Simulation summary

[MS2] GeSnTe4 (#164) (remark: doubtful: it includes the strain energy of another functional's geometry): formation energy = -0.05 eV/atom
[r2SCAN] scandium gallium aluminum nitride Sc3GaAl2N6 (#8): formation energy = -1.54 eV/atom
[PBE+U] Li4Co3NiO8 (R-3m): formation energy = -1.71 eV/atom
[LDA] AsIn2Sb (#115): formation energy = 0.02 eV/atom